First-principles data

Cu2 Hf1 In1 (P6₃/mmc, #194) was studied in r²SCAN, from the Fermi surface, where its direction-averaged plasma frequency equals 3.80 eV.

Ir6 La1 Si4 (P-6m2, #187) was studied in r²SCAN, from the Fermi surface, where its direction-averaged plasma frequency equals 2.63 eV.

Within r²SCAN, from the Fermi surface, Y4Ni3Ir (Pmm2) is found to have a direction-averaged plasma frequency of 3.61 eV.

MnCo3Si4 (R3) was studied in r²SCAN, from the Fermi surface, where its direction-averaged plasma frequency equals 0.58 eV.